Simulation summary

- CCHCHCHC(C)CHC* → CCHC(C)CHCHCC* + H* on Ru(0001) already carrying 3.9 × 10¹⁴ O adatoms/cm², cell cross-section 1.02 nm^2: rev-vdW-DF2 C-H distance in the transition state (breaking bond) 1.65 Å, magnitude of the transition state's imaginary frequency (rigid slab) 1029 cm-1, net Bader charge on the adsorbate in the transition state -1.38 e, zero-point correction to the forward barrier -0.22 eV